In replacing As near the interface of HfO<sub>2</sub> on In-terminated InAs(001), 5.0 Å into the InAs from interface 2, the lower cation-terminated (001) face of InAs against HfO2, at a site bonded to 4 In by HSE06 (remark: one site in one model; this method missed its lab check) → vertical charge transition level above the InAs VBM (charge +1 → 0) 0.46 eV, reorganisation energy released in charge state 0 after vertical charge transition from +1 0.29 eV, vertical charge transition level above the InAs VBM (charge 0 → +1) -0.11 eV, reorganisation energy released in charge state +1 after vertical charge transition from 0 0.28 eV, ΔQ (+1/0) 4.6 amu^½ Å